Computed values

[DFT-HSE06] (110) vacancy-ordered double perovskite rubidium hexabromopalladate surface, 7.3 Å thick film: mean distance to the nearest neighbour = 2.703 Å, distance between the film's outermost nuclei = 6.980 Å, shortest distance between two atoms = 2.459 Å
[DFT-HSE06] orthorhombic NiCa2 in Cmcm (remark: doubtful: it includes the strain energy of another functional's geometry): formation energy = -0.03 eV/atom
[AM05] cubic SnAuLaCa in F-43m, neutral gold-on-lanthanum antisite (Au_La), vs. pure elements, 32 atoms/cell (remark: doubtful: it includes the strain energy of another functional's geometry): formation energy = 2.01 eV
[DFT-r2SCAN] tetragonal Fe2MnScC in P4/mmm: density of states within about 0.4 eV of the Fermi level = 0.695 states/eV per atom, spin polarisation near the Fermi level = -38.21 %, largest spin moment on one atom = 3.228 μB